Computed values

According to r2SCAN+rVV10, a free-standing (110) film of 6 cation layers cut from tetragonal (P42/nmc) ZrO2 (indexed on a 3.6 × 3.6 × 5.2 Å cell, at +1.5% biaxial strain, bare, held to its symmetry) (remark: not checked against measurements) has a ΔE_bulk of the parent crystal at the same strain vs. the strain-free m-phase (P21/c) of 79.8 meV per cation.

At the one-shot HSE06 on r2SCAN+rVV10 orbitals and geometries level, a free-standing HfO2 slab (parent phase: tetragonal P42/nmc, orientation: (110), cation layers: 6) (ε_∥ = +1.5% (biaxial), both faces clean, symmetry constraints on, (hkl) in the 3.6 × 3.6 × 5.2 Å setting) (remark: not checked against measurements) shows a ΔE_bulk of the parent crystal at the same strain vs. the strain-free m-phase (P21/c) of 172.3 meV per cation.